r2SCAN+rVV10 with HSE06 band edges predicts that the Zn2SnO4(001) [Imma] [spinel (100)]/PbS(100) [Fm-3m] interface has a valence offset (film less substrate) of -2.21 eV and a conduction offset (film less substrate) of 0.159 eV.